Simulation summary

1. Ag2CdSiTeS3 in Cm: r2SCAN ΔE_f -0.5 eV/atom
2. (01-11) RbCu3Te2 surface in P-3m1: r2SCAN surface energy σ 0.2 J m-2
3. ilmenite-type nickel titanate: r²SCAN+U calculated E_g (direct) 3.27 eV
4. (0 1 -1) Ca8Mn15SiBP15 surface in P1: r2SCAN (remark: may be polar) surface energy σ 1.2 J m-2
5. (11-22) BaNi2P4 surface in P6_222, non-spin-polarized: r2SCAN vacuum work function 3.7 eV
6. Mn4GaSe4S4 in F-43m: r²SCAN+rVV10 ΔE_f -0.8 eV/atom
7. CuBe4CoO6 in P6_3/mmc: r²SCAN+U cell volume per atom 8 Å3/atom
8. CuAu-ordered copper aluminum disulfide: r2SCAN shear modulus G 38 GPa, Young's modulus 99 GPa
9. NdNb3O9 in Pna21: r2SCAN shear modulus G 91 GPa, Young's modulus 234 GPa
10. LiSc6RhBr12 in R-3: HSE06 calculated band gap 0.6 eV
11. (1 0 0) spinel sodium tungstate surface: r2SCAN (remark: may be polar) surface energy σ 1.4 J m-2
12. Mg2Ni2Ta2O9 in P-3c1: r²SCAN+U mass density 6.97 g cm⁻³, decomposition energy (negative if stable) 20 meV/atom
13. MgHgIn4Se8 in Pm: r²SCAN+rVV10 mass density 5.68 g cm⁻³, decomposition energy (negative if stable) 14 meV/atom, E_coh 3.22 eV/atom
14. Cs2Hg in P-3m1: r2SCAN mass density 3.44 g cm⁻³, decomposition energy (negative if stable) 53 meV/atom, E_coh 0.72 eV/atom, DOS at the Fermi level 0.57 per eV per atom
15. Zr3TaC4 in Pm-3m: r²SCAN, for its lowest face surface formation energy per unit area 1.64 J m-2, WF 3.52 eV
16. Pr2TeF4 in R-3m, ion: F, by: vacancy, directions: 1: r²SCAN+rVV10 (on a learned potential's structures, which DFT didn't relax again where its forces were small, with any size correction from that potential's own relaxations) V_F hopping barrier E_mig for the easiest percolating pathway 0.33 eV
17. Na2BiCu4O8 in P21/c: r2SCAN net spin moment 0.0 μB/atom
18. LiTlBa2Mg4W2O8(PO4)4 in R3: r2SCAN cell volume per atom 13 Å3/atom
19. LiTlBr4 in P21/c: HSE06 calculated E_g (direct) 2.70 eV
20. Ti2MoB6 in P6/mmm: r2SCAN ΔE_f -0.9 eV/atom
21. LiMgGeS3 in P-31m: r²SCAN+rVV10 mass density 2.97 g cm⁻³, decomposition energy (negative if stable) -11 meV/atom, E_coh 3.95 eV/atom; vs measured: LiMgGeS3 (phase not stated): density = 2.953 g/cm³ (calculated from X-ray cell)
22. Cd6Zn(SH)S6Cl in Pmn2_1: DD-RSH-CAM with spin-orbit coupling calculated band gap 3.1 eV
23. (2 1 1) NaNi2CoO6 surface in I4_1/amd, non-spin-polarized: r²SCAN+U+rVV10 (remark: may be polar) surface energy σ 1.8 J m-2
24. Cs2K2Ni3F10 in I4/mmm: r²SCAN+rVV10 ΔE_f -2.7 eV/atom